Within PBEsol, the neutral tellurium vacancy (next to 3 Re) in MoRe3S4Te4 in R3m, no. 160 (24-atom cell) is found to have an avg. 1NN radial relaxation around the defect (+ outward, − inward) of 0.013 angstrom and a greatest distance moved by any host atom of 0.078 angstrom. Within PBE, the neutral antimony vacancy (site 2 of 2) in BaSrSb4O12 in P2/m, no. 10 (36-atom cell) is found to have an avg. 1NN radial relaxation around the defect (+ outward, − inward) of 0.147 angstrom and a greatest distance moved by any host atom of 0.554 angstrom. A neutral Bi vacancy (6-fold site) in Sc2GaBi3 in P-6m2 (24-atom cell) was studied in PBE, where its avg. 1NN radial relaxation around the defect (+ outward, − inward) equals 0.142 angstrom and its greatest distance moved by any host atom equals 0.144 angstrom. Within PBEsol, the neutral gallium vacancy in GaAlO3 in R-3, no. 148 (40-atom cell) is found to have an avg. 1NN radial relaxation around the defect (+ outward, − inward) of 0.134 angstrom and a greatest distance moved by any host atom of 0.185 angstrom. A neutral Sn vacancy (next to 3 Ge and 1 Sn) in Sn3GeSi2 in P3m1 (24-atom cell) was studied in PBE, where its avg. 1NN radial relaxation around the defect (+ outward, − inward) equals -0.223 angstrom and its greatest distance moved by any host atom equals 0.407 angstrom. The neutral oxygen vacancy (4-fold site) in ScLaBiFeO6 in R3, no. 146 (30-atom cell) was studied in PBEsol (remark: not the ground state), where its avg. 1NN radial relaxation around the defect (+ outward, − inward) equals 0.037 angstrom and its greatest distance moved by any host atom equals 1.310 angstrom. A neutral Si vacancy (site 3 of 3) in Ti3Ta2Si3 in Ama2 (32-atom cell) was studied in PBEsol, where its avg. 1NN radial relaxation around the defect (+ outward, − inward) equals -0.007 angstrom and its greatest distance moved by any host atom equals 0.163 angstrom. The neutral titanium vacancy in Ti2AlN in P6_3/mmc, no. 194 (32-atom cell) was studied in PBEsol, where its avg. 1NN radial relaxation around the defect (+ outward, − inward) equals 0.066 angstrom and its greatest distance moved by any host atom equals 0.076 angstrom.